Calculations on GeCl₄ on the bare tungsten (110) surface (coverage 0.88 per nm², reacted: split into GeCl (on W) and 3 × Cl (on W), 3 Ge-Cl bonds opened) with rev-vdW-DF2 yield a shortest Ge(adsorbate)-W(surface) bond length of 2.50 angstrom.